According to r2SCAN on HSE06 geometries, the (C(O) + Si(Zr)) complex in monoclinic ZrO2 (charge +3, spin 1/2, on the O site with 3 Zr at a mean 2.09 Å, about C1 symmetry, nucleus: O with 1 C at 1.37 Å and 2 Zr at 2.14 to 2.21 Å, 1.37 Å from the atom with the most spin) has a ¹⁷O quadrupole coupling constant of -7.35 MHz and a local spin population from Voronoi analysis of 0.076 electrons.
According to DD-PBE0 on HSE06 geometries, the (Nb(Hf) + S(O)) complex in m-HfO2 (charge -1, spin 1, on the O site with 3 Hf at a mean 2.08 Å, about C1 symmetry, nucleus: O with 3 Hf at 2.12 to 2.23 Å and 1 Nb at 2.17 Å, 2.17 Å from the atom with the most spin) (remark: the sign means little, as η is near 1) has a ¹⁷O quadrupole coupling constant of -0.54 MHz.